DFT results

[rev-vdW-DF2] CH₃CH(CH₂)NC(CH₃)NCH(CH₃)CH₃(ads) → CH₃CH(CH₂)NC(CH₂)NCH(CH₃)CH₃(ads) + H(ads) on NiSi(010) (Ni/Si termination, b < a < c) (remark: not checked against measurements; the surface itself rearranges): reaction energy at infinite separation of the adsorbed species = -0.23 eV
[rev-vdW-DF2] CH₂NH* → CH₂N* + H* on θ-CuAl₂(101) (Al/Cu-terminated) (remark: not checked against measurements): reaction energy at infinite separation of the adsorbed species = 0.06 eV
[optB88-vdW//rev-vdW-DF2] the reaction SiI2CH2CHCH2* → SiICH2CHCH2* + I* on Co/Si-terminated CoSi2(110) (remark: not checked against measurements; the surface itself rearranges): reaction energy at infinite separation of the adsorbed species = -0.17 eV
[rev-vdW-DF2] SiH₃Cl* dissociation to SiH₃* and Cl* on the Co/Si-terminated CoSi(100) surface with 13.7 preadsorbed Si atoms per nm², A = 1.17 nm² (remark: not checked against measurements): reaction energy at infinite separation of the adsorbed species = -1.11 eV
[r²SCAN+rVV10//rev-vdW-DF2] the reaction ZrHF3* + H* → ZrF3* + H2* on Al-terminated D023-ZrAl3(110) (remark: this method puts whole depositions too far uphill): reaction energy at infinite separation of the adsorbed species = 1.17 eV
[r²SCAN+rVV10//rev-vdW-DF2] MoSi₂(110) surface step MoBr₂(a) → MoBr(a) + Br(a) (tetragonal phase, Mo/Si-terminated) (remark: this method puts whole depositions too far uphill): reaction energy at infinite separation of the adsorbed species = 0.71 eV
[HSE06-D3(BJ)//r²SCAN+rVV10] α-cristobalite SiO2(101) with 4.9 single silanols per nm², etch step (*O)3Si(OH) + HF(g) + NH3(g) → (*O)2SiF(OH) + *OH + NH3(g) (HF breaking the Si-O back bond, with NH3 as the proton's relay), 1.63 nm² cell (remark: not checked against measurements; the product is barely a minimum): ΔE_rxn (separated reactants → adsorbed products, before desorption) = -0.54 eV
[rev-vdW-DF2//r²SCAN+rVV10] bare Cu2O(111), reaction TiCl4 → TiCl3* + Cl* (dissociative adsorption), simulation cell of area 1.24 nm² (remark: not checked against measurements): energy of reaction from the separated reactants to the product, minimized over the sites tried = -3.01 eV
[rev-vdW-DF2] dissociation of adsorbed CH₃N(CH)CH₂ into adsorbed CH₃N(CH)CH and H on the Al/Ru-terminated RuAl(110) surface (remark: not checked against measurements): reaction energy at infinite separation of the adsorbed species = -0.35 eV
[RPBE//rev-vdW-DF2] ligand loss on Ir(100) (Ir(acac)3* → Ir(acac)2* + acac*), acac: acetylacetonate (remark: this method puts whole depositions too far uphill): reaction energy at infinite separation of the adsorbed species = -1.36 eV
[PBE0-D3(BJ) on r²SCAN+rVV10 geometries] GeS₂ glass, reaction S-S + CH3OH → S-OCH3 + H-S of one molecule with one S-S bond, min. found across such bonds (remark: the same calculation in r2SCAN+rVV10 missed its lab check on reaction energies; a learned potential made the glass): energy change on reaction, starting from the free gas and the gas-free glass (negative when favoured) = 0.56 eV
[r²SCAN+rVV10] a-SiBCN containing 8 at.% H (Si₂₈B₂₄N₅₄C₈H₁₀ cell), reaction Si-N + HBr → Si-Br + H-N of one molecule with one Si-N bond, on average for 3 bonds taken as representative (remark: this method missed its lab check on reaction energies; the glass is a bond-switching model; this glass's gap and easiest reactions may be those of defects; many such bonds gave no path; at some sites the attacked bond doesn't fully break): energy change on reaction, starting from the free gas and the gas-free glass (negative when favoured) = 3.67 eV